DFT results

formula & space group & case & theory & remark & result \\
\hline
gas-phase reaction BH2Me → BH2 + Me & - & - & PBE0-D3(BJ) & not checked against measurements & bond dissociation energy at 298 K (as an enthalpy) 436.0 kJ mol⁻¹; reaction entropy at 298 K and 1 bar 141 J/(mol K) \\
wurtzite AlN & P63mc & O on N's site & r²SCAN & - & Bader charge on O for defect charge state q = +1 -1.79 e; Bader charge on O for defect charge state q = -1 -1.82 e \\